Simulation summary

| compound | system | functional | remark | IR intensity per cell with the field normal to the surface [km/mol] |
|---|---|---|---|---|
| amorphous InGaZnO4 with 6.9 OH per nm² | band of the skeletal bend at N bonded to two C and Si (the higher in wavenumber of 2 such; one mode per cell) at the reacting site before the step O-H* + O-SiH2(NEt2)* → (O)2SiH2* + HNEt2 (earlier: SiH2(NEt2)2 binds at O-H and loses NEt2 as HNEt2), 1.2 nm² cell | rev-vdW-DF2 | not checked against measurements; one small patch, and a learned potential made the glass | 0.8 |
| hydroxylated α-cristobalite SiO2(101) (single silanols, 4.9 OH/nm²) | band of the O-H stretch of OH bonded to Hf (the highest in wavenumber of 3 such; one mode per cell) at the reacting site before the step Hf-O-H* + ZnEt2 → Hf-O-ZnEt* + C2H6 (earlier: HfCl4 binds at O-H and loses Cl as HCl, then H2O replaces the grafted group's Cl with OH, releasing HCl (three times)), A_cell = 1.6 nm² | r2SCAN+rVV10 | not checked against measurements | 100 |
| Si(100)-(2×1) with coadsorbed OH and H (one pair per dimer, all OH along one edge of the dimer row) | band of the antisymmetric Hf-Cl stretch of Cl bonded to Hf (one mode per cell) at the reacting site after the step O-H* + O-HfCl3* → (O)2HfCl2* + HCl (earlier: HfCl4 binds at O-H and loses Cl as HCl), A_cell = 1.2 nm² | DFT-PBEsol | not checked against measurements; the product may have lower forms | 15 |
| β-Si3N4(0001) with 6.0 F and 6.0 NH per nm² | band of the antisymmetric Si-N stretch of NH bonded to two Si (mixed with the bend of NH bonded to two Si; Si-F stretch of F bonded to Si; 9 modes per cell), A_cell = 1.5 nm² | DFT-PBEsol | not checked against measurements | 13 |
| Ru(0001), with a quarter layer of O in hcp hollows (2×2) | band of the antisymmetric C-H stretch of CH3 bonded to Pt (6 modes per cell) at the reacting site after the step Pt(MeCp)Me3 → C9H15Pt* + H* (Pt(MeCp)Me3 dissociates at a C-H bond of the ring's methyl), 1.0 nm² cell | r2SCAN+rVV10 | not checked against measurements; the product may have lower forms | 42 |
| pristine Mo(110) slab | band of the in-plane vibration of H bonded to three Mo (mixed with the up-and-down vibration of H bonded to three Mo; the 2nd highest in wavenumber of 3 such; one mode per cell) at the reacting site after the step SiH3* → SiH2* + H* (earlier: SiH4 dissociates at its bond to H), A_cell = 1.1 nm² | r2SCAN+rVV10 | not checked against measurements; the product may have lower forms | 0.0 |
| hydroxylated (-111) face of monoclinic-phase HfO2 with singly coordinated OH at 2.3 nm⁻² and bridging OH at 2.3 nm⁻² | band of the scissor of CH2 bonded to two C (mixed with the antisymmetric deformation of CH3 bonded to C; one mode per cell) at the reacting site after the step O-H* + Si(nPr)Cl3 → O-Si(nPr)Cl2* + HCl, A_cell = 1.3 nm² | rev-vdW-DF2 | not checked against measurements; the product may have lower forms | 0.3 |